First-principles data

Within r²SCAN+rVV10, polar orthorhombic (Pca21) ZrO2 with Ge on 6.25% of the cation sites ((111) film at -1% biaxial strain, one quasi-random Zr30Ge2O64 cell) is found to have a volume per cation site of 33.43 Å³, a mean polar displacement of the anions from their fluorite sites of 0.244 Å and a mean in-plane stress (positive if tensile) of -4.1 GPa.
Within r2SCAN, wz-AlN:Zn,Ti with 4.17% Zn and 4.17% Ti as percentages of all cation sites (stress-free, one quasi-random Al44Zn2Ti2N48 cell, uniform polarization reversal through the layered hexagonal structure) (remark: the same calculation in r2SCAN+rVV10 missed its lab check; real films switch at far lower fields) is found to have an intrinsic coercive field from the path's steepest slope (forward) of 29.5 MV/cm and an intrinsic coercive field from the path's steepest slope (backward) of 29.4 MV/cm.
A surface Zn atom (bonded to 4 O; 0.8 Å below the surface's top heavy atom; one of 8 alike) of bare wurtzite ZnO(10-10) was studied in r²SCAN ΔSCF on r²SCAN+rVV10 geometries, where its core-level Zn 2p3/2 binding-energy shift (relative to the substrate's own line) equals -0.35 eV, its initial-state part of the Zn 2p3/2 shift (relative to the substrate's own line) equals -0.46 eV and its final-state (screening) part of the Zn 2p3/2 shift (relative to the substrate's own line) equals 0.11 eV.
Within B2GP-PLYP-D3(BJ)//ωB97X-D3(BJ), the gas-phase dissociative electron attachment e⁻ + InHBr2 → InHBr⁻ + Br (remark: not checked against measurements) is found to have a thermochemical threshold energy at 0 K of 1.16 eV.
Within optB88-vdW//rev-vdW-DF2, the reaction TaCl5* + SiCl3* → TaCl4* + SiCl4* on the Si-terminated TaSi2(10-12) surface (remark: the same calculation in rev-vdW-DF2 missed its lab check; the surface itself rearranges; the barrier may be far too high, as the path may not begin at the reactant's lowest pose; further bonds break past the saddle) is found to have an activation barrier from the separately adsorbed reactants of 1.51 eV.
A Ta atom occupying an In lattice site (Ta_In) in zinc-blende InSb (space group F-43m) was studied in r²SCAN+rVV10 (remark: the spin is unsure), where its unpaired electrons (charge +2) equals 0.0, its unpaired electrons (charge +1) equals 1, its unpaired electrons (charge 0) equals 2, its local moment on the Ta atom (charge +1, in its PAW sphere) equals 0.69 μB and its local moment on the Ta atom (charge 0, in its PAW sphere) equals 1.19 μB.
Within HSE06 on r²SCAN geometries, an O atom (bonded to 4 In; 3.03 Å from the defect) at an O vacancy holding one H (charge +1; as H on metal; the missing O was bonded to 2 In and 1 Ga; nearest metals Ga at 2.0 Å, In at 2.1 Å, In at 2.7 Å, Ga at 3.0 Å and Zn at 3.3 Å) in amorphous InGaZnO4 with a low mass density of 5.53 g cm⁻³ (remark: such values missed their lab check; a learned potential made the glass) is found to have a quadrupole coupling C_Q of ¹⁷O of -2.24 MHz.
Within PBEsol, Si (space group Fd-3m) (under a constant hydrostatic tension of 2 GPa, in tension along [111], other stresses relaxed, stress and strain counted from the hydrostatic state) is found to have a true tensile stress (at 15% tensile strain) of 17.7 GPa, a true tensile stress (at 17.5% tensile strain) of 18.1 GPa, a true tensile stress (at 20% tensile strain) of 18.0 GPa and a true tensile stress (at 22.5% tensile strain) of 17.1 GPa.